Calculated properties

At the harmonic transition-state theory on rev-vdW-DF2 level, the decomposition of surface-bound (CH3)2NNH2 to surface-bound CH3N(CH2)NH2 and H on Mo(110) with 1.7 coadsorbed C6H6 per nm² (1.75 nm² surface supercell) (remark: this method missed its lab check on clean surfaces' barriers; any barrier to entering the layer is left out; may be too fast, as any rise to the separated fragments isn't counted) shows a log10 γ (reaction probability per gas-phase collision with the surface, no blocking by the layer, 300 °C) of 0.0.
According to harmonic transition-state theory on optB88-vdW//rev-vdW-DF2, RuCl2(CO)3(a) → RuCl2(CO)2(a) + CO(a) on silicon-precovered ruthenium (0001) at 11.8 Si nm⁻² (1.02 nm² surface supercell) (remark: the same calculation in rev-vdW-DF2 missed its lab check on clean surfaces' barriers; the layer has a lower arrangement that the search missed; the barrier may be too high, as the path starts above the reactants' lowest state; the surface itself rearranges; the layer rearranges into a lower form than its reference; may be too fast, as any rise to the separated fragments isn't counted) has a log10 γ at 300 °C, γ = reaction probability per gas-surface collision of 0.0.
According to harmonic transition-state theory on optB88-vdW//rev-vdW-DF2, the reaction Ir(MeCp)(chd)* → Ir(MeCp)* + chd* on Ir(211) precovered with 5.5 H per nm² (1.82 nm² cell, chd: 1,3-cyclohexadiene) (remark: the same calculation in rev-vdW-DF2 missed its lab check on clean surfaces' barriers; may be too fast, as any rise to the separated fragments isn't counted) has a log10 γ (reaction probability per gas-phase collision with the surface, no blocking by the layer, 300 °C) of 0.0.
According to harmonic transition-state theory on optB88-vdW//rev-vdW-DF2, the reaction Rh(hfac)(CO)2* → Rh(CF3C(O)CC(CF3)O)(CO)2* + H* on Rh(111) precovered with 11.4 Al per nm² (1.57 nm² cell, hfac: hexafluoroacetylacetonate) (remark: the same calculation in rev-vdW-DF2 missed its lab check on clean surfaces' barriers; the layer has a lower arrangement that the search missed; the surface itself rearranges; the layer rearranges into a higher form than its reference, and a lower one may exist; the search may have missed a lower arrangement of the layer; may be too fast, as any rise to the separated fragments isn't counted) has a log10 γ at 300 °C, γ = reaction probability per gas-surface collision of 0.0.